Simulation summary

With DFT (r2SCAN), we obtain for Ni₂YbAsP (No. 42) (remark: doubtful: the average over energy may be far from the value at the Fermi level itself, and can even change the other way) a density of states N(E) averaged over approximately EF ± 0.4 eV of 1.917 states/eV per atom.
With r2SCAN+SOC, we obtain for MoTa₂Si₂(100) (No. 127) (thickness t = 9.8 Å) a surface energy per unit area of 2.53 J/m^2.
Calculations on Sc_Hf (site 2 of 3) in Al₂TaHf₃C₂ (No. 156) (on 1 of 12 sublattice sites) with hybrid DFT (HSE06) yield a ΔE_sub of 0.49 eV.
Calculations on a sheet of Mg2Al2S3Te2 (P-3m1) (2 layers) with sX-LDA yield a computed min. direct gap of 3.279 eV.
With rVV10, we obtain for AsSeCl (No. 186) a min. optical phonon freq. at Γ (imag. as negative) of 27.08 cm⁻¹.
Calculations on S substituting for C (site 1 of 3) in Hf3Zr2C3N2 (Cm) (1 in 9) with DFT-PBEsol yield a density of states N(E) averaged over approximately EF ± 0.4 eV of 0.214 states/eV per atom.
Calculations on a nanosheet of ZnSr₂O₂I₂ (No. 139) (N = 2 layers) with HISS+SOC yield a VBM depth below vacuum of 6.68 eV.
Calculations on Sn₃Sc₄Y₂O₂ (No. 139) with DFT (r2SCAN) yield a lattice constant a of 4.379 Å, a lattice parameter c of 24.22 Å, a mass density of 5.332 g/cm3, an average nearest-neighbor distance of 2.480 Å and a closest atom–atom distance of 2.206 Å.
With hybrid DFT (HSE06), we obtain for Tiᵢ (q = 0) in Ag₃Ti₃S₈ (No. 166) (28-atom supercell, elemental reference states) (remark: doubtful: it includes the strain energy of another functional's geometry) an E_form of -3.32 eV.
Calculations on Pd₃IrAs₈ (No. 148) with DFT-PBEsol yield a density of states N(E) averaged over approximately EF ± 0.4 eV of 0.318 states/eV per atom.
Calculations on a film with its surfaces parallel to the (100) planes of PdRhLaP₂ (≈8-Å-thick layer with the outermost La substituted by Y, indices in the ordered crystal's lattice basis) with hybrid DFT (HSE06) yield a work function Φ of 4.44 eV.
With r2SCAN+SOC, we obtain for Zn₄Rh₂Mg₃(001) (No. 12) (thickness t = 7.7 Å) a work function Φ of 3.17 eV.
With DFT-PBEsol, we obtain for Cu₂AgAsSe₂S₂ (No. 42) a volume per atom of 20.6 A^3/atom.
With DFT (LDA), we obtain for a film with its surfaces parallel to the (001) planes of RuMgO₄ (approximately 8 Å in thickness, {101}-oriented with respect to the parent tetragonal axes) a density of states N(E) averaged over approximately EF ± 0.2 eV of 0.854 states/eV per atom.
Calculations on the (10-10) surface of Nb6FeAs2 (P-62m) (12.2 Å film) with hybrid DFT (HSE06) yield a work function Φ of 4.13 eV.
With DFT (r2SCAN), we obtain for V_C (q = 0) (site 1 of 3) in Cr₂Ti₆C₃N₅ (No. 1) (32-atom supercell, elemental reference states) an E_form of 1.23 eV.
With MS-PBEl, we obtain for W substituting for Si in SiN2 (Pa-3) (1 in 16) a computed largest Eg near the Fermi energy of 2.353 eV and a computed HOMO-LUMO energy gap ΔEHL of 0.391 eV.
Calculations on the (110) surface of MgRh2Si (Fm-3m) (4.2 Å film) with DFT-PBEsol yield a surface energy per unit area of 1.54 J/m^2.
With DFT (r2SCAN), we obtain for MgTiIrAl (F-43m) a volume per atom of 15.0 A^3/atom.
Calculations on V_Al (q = 0) (next to 1 N) in Al₃NP₂ (No. 186) (48-atom host supercell) with PBE0 (remark: doubtful) yield a net spin magnetisation per cell of 0.500 Bohr magnetons and a maximum spin magnetic moment on a single atom of 0.074 Bohr magnetons.
Calculations on ZnMg₃Ge₂O₈ (No. 166) with DFT-PBEsol yield a volume per atom of 10.1 A^3/atom.
Calculations on Ge_Al in Al₂Co (No. 123) (on 1 of 16 sublattice sites) with BEEF-vdW yield a density of states N(E) averaged over approximately EF ± 0.4 eV of 0.474 states/eV per atom.
Calculations on the (0001) surface of hexagonal YH3O3 (P63/m) (8.7 Å film) with SCAN yield a computed band-gap energy of 4.46 eV.
Calculations on Ga₂Ge₂O₇ (No. 15) with HSE06+BSE yield a refractive index at 589 nm including excitonic effects of 1.885.